Simulation summary

[r2SCAN on HSE06 geometries] AlN, Li_Al center, charge -1, spin 1/2, about C3v symmetry, nucleus: Al with 4 N at 1.89 to 1.91 Å, 2.83 Å from the atom with the most spin: e²qQ/h of ²⁷Al = 2.17 MHz, Voronoi spin population of the atom = -0.003 electrons